Computed values

At the RPBE at r2SCAN's lattice level, a complex of a scandium dopant on a silicon site and a phosphorus dopant on a carbon site (Sc(Si)–P(C)) in 4H-carborundum (4H phase, 0 charge state, C_3v configuration) shows an average distance between the defect P atom and 3 neighboring Si atoms of 2.144 angstrom.